Calculated properties

SnTeS4 in P2/m, [100]–[010] shear strain: +3%
functional: r2SCAN+D3(BJ)
elastic strain energy: 0.614 meV/atom
shearing stress (τ): 0.273 GPa

Hg4ZnSe4Te in Imm2, +2% equibiaxial strain in (001), other strain components zero
functional: Stillinger-Weber (force field)
elastic strain energy: 7.661 meV/atom
mean biaxial stress (tension positive): 2.117 GPa

antimony telluride (Sb2Te3) in R-3c, +2% uniaxial deformation along [1-100]
functional: SevenNet-l3i5 (machine-learned potential)
elastic strain energy: 0.446 meV/atom
uniaxial stress (+ tensile, − compressive): 0.179 GPa

ZrMo3S8 in Imm2, -2% (010) biaxial strain
functional: GFN1-xTB (tight binding)
remark: doubtful: it relaxed to a cell whose proportions differ from the given one's by over 8%
elastic strain energy: 8.287 meV/atom
mean biaxial stress (tension positive): -3.687 GPa

monteponite (cadmium oxide), -4.5% uniaxial deformation along [001]
functional: MACE-MPA-0 (machine-learned potential)
elastic strain energy: 11.77 meV/atom
uniaxial stress (+ tensile, − compressive): -6.463 GPa

wurtzite ZnS in P63mc, -1.5% biaxial strain in the (11-20) plane
functional: CHGNet 0.3.0 (machine-learned potential)
elastic strain energy: 2.560 meV/atom
mean biaxial stress (tension positive): -1.337 GPa

Hf2TiPd4P4 in Pm, -2.25% uniaxial deformation along [001]
functional: DFT (r2SCAN)
elastic strain energy: 5.787 meV/atom
uniaxial stress (+ tensile, − compressive): -5.117 GPa

HfWMn4 in F-43m, +4.5% uniaxial deformation along [111]
functional: DFT (r2SCAN)
elastic strain energy: 20.08 meV/atom
uniaxial stress (+ tensile, − compressive): 10.16 GPa

Fe5Co2Ni in R3m, +3.6% (0001) biaxial strain
functional: MEAM (force field)
elastic strain energy: 34.68 meV/atom
mean biaxial stress (tension positive): 12.57 GPa

Zn3CuS4 in P-43m, +3% strain along [111], no Poisson relaxation
functional: SevenNet-0 (machine-learned potential)
elastic strain energy: 6.805 meV/atom
uniaxial stress (+ tensile, − compressive): 3.596 GPa

Ti4AlN3 in P63/mmc, +1% (10-10) biaxial strain
functional: LDA+U
elastic strain energy: 2.953 meV/atom
mean biaxial stress (tension positive): 4.242 GPa

NbMoRuCo in F-43m, +2.4% strain along [111], no Poisson relaxation
functional: DFT (r2SCAN)
remark: doubtful
elastic strain energy: 8.929 meV/atom
uniaxial stress (+ tensile, − compressive): 7.964 GPa

Pd2In3 in P-3m1, -1.2% biaxial strain in the (0001) plane
functional: DFT (PBEsol)
remark: doubtful
elastic strain energy: 3.605 meV/atom

Fe2Pd2Ni5 in C2/m, -1.5% (010) biaxial strain
functional: EAM (force field)
elastic strain energy: 2.322 meV/atom
mean biaxial stress (tension positive): -2.164 GPa

PtHgF6 in R-3, +1.6% uniaxial deformation along [0001]
functional: DFT (PBEsol)
elastic strain energy: 0.272 meV/atom
uniaxial stress (+ tensile, − compressive): 0.415 GPa

GaSCl in Amm2, +1.5% equibiaxial strain in (001), other strain components zero
functional: PET-OMAD-S+D3(BJ) (machine-learned potential)
remark: doubtful: it relaxed to a cell whose proportions differ from the given one's by over 8%
elastic strain energy: 2.598 meV/atom
mean biaxial stress (tension positive): 1.149 GPa

MgAg2SnSe4 in I-42m, +0.75% (110) biaxial strain
functional: DFT (PBEsol)
elastic strain energy: 0.579 meV/atom
mean biaxial stress (tension positive): 0.520 GPa

MgSc2Fe in P4/mmm, +2% equibiaxial strain in (001), other strain components zero
functional: hybrid DFT (HSE06)
elastic strain energy: 9.156 meV/atom
mean biaxial stress (tension positive): 3.722 GPa

UOsGa5 in P4/mmm, +2% (100) biaxial strain
functional: CHGNet 0.3.0 (machine-learned potential)
elastic strain energy: 2.929 meV/atom
mean biaxial stress (tension positive): 1.624 GPa

Sc3RuIr2Al3 in P-62m, -1.2% uniaxial deformation along [0001]
functional: MACE-MPA-0 (machine-learned potential)
elastic strain energy: 0.997 meV/atom
uniaxial stress (+ tensile, − compressive): -1.650 GPa

B20 PtAl in P213, +1.5% strain along [110], no Poisson relaxation
functional: MACE-MPA-0 (machine-learned potential)
elastic strain energy: 2.659 meV/atom
uniaxial stress (+ tensile, − compressive): 3.743 GPa

Sn4SO7 in R3, [0001]–[1-100] shear strain: +1.5%
functional: DFT (r2SCAN)
elastic strain energy: 0.737 meV/atom
shearing stress (τ): 1.290 GPa

RhCo3 in P-6m2, -1% uniaxial deformation along [0001]
functional: CHGNet 0.3.0 (machine-learned potential)
elastic strain energy: 0.792 meV/atom
uniaxial stress (+ tensile, − compressive): -2.151 GPa

Pr2Zr2O5S2 in I4/mmm, +3% biaxial strain in the (001) plane
functional: PET-OMat-S (machine-learned potential)
elastic strain energy: 18.59 meV/atom
mean biaxial stress (tension positive): 5.365 GPa

Ba2Zn2GeSn in P-6m2, -3% uniaxial deformation along [0001]
functional: DFT (r2SCAN)
remark: doubtful
elastic strain energy: 4.148 meV/atom

CrNi6Sn in P4/mmm, +1% uniaxial deformation along [001]
functional: DFT (PBEsol)
elastic strain energy: 0.555 meV/atom
uniaxial stress (+ tensile, − compressive): 1.702 GPa

ordered Sn2.5Si1.5Pb in Imm2, +1% equibiaxial strain in (001), other strain components zero
functional: MACE-MPA-0 (machine-learned potential)
remark: doubtful: it relaxed to a cell whose proportions differ from the given one's by over 8%
elastic strain energy: 1.513 meV/atom
mean biaxial stress (tension positive): 0.749 GPa

MgSc2S4 in Fd-3m, -1.5% uniaxial strain along [001]
functional: DFT (PBEsol)
elastic strain energy: 0.602 meV/atom
uniaxial stress (+ tensile, − compressive): -0.566 GPa

Cd5SSeTe3 in Cm, +3% (001) biaxial strain
functional: Stillinger-Weber (force field)
elastic strain energy: 12.81 meV/atom
mean biaxial stress (tension positive): 2.180 GPa

Ag3InSnBi in R3, +1.5% shear strain between [0001] and [1-100]
functional: DFT (PBEsol)
remark: doubtful: the cells may differ in a second way, such as a distortion that only some of them made, so their differences needn't come from the stated change
elastic strain energy: -0.043 meV/atom
shearing stress (τ): 0.019 GPa

AgSn2InTe4 in P2/m, +3% biaxial strain in the (100) plane
functional: PET-OMAD-S (machine-learned potential)
elastic strain energy: 8.799 meV/atom
mean biaxial stress (tension positive): 1.610 GPa

Hf2PtS2Se4 in Cm, +2% strain along [001], no Poisson relaxation
functional: MACE-MPA-0+D3(BJ) (machine-learned potential)
elastic strain energy: 1.649 meV/atom
uniaxial stress (+ tensile, − compressive): 1.135 GPa